When Li9NSe3 [No. 221] is calculated with HLE16, the extinction coefficient k at 193 nm is 1.702, the static refractive index n(0) averaged over directions is 2.009 and the birefringence Δn (ne − no) is 0.000.
When Ge3SbO4F3 [No. 1] is calculated with PBEsol, the computed electronic band gap is 2.06 eV.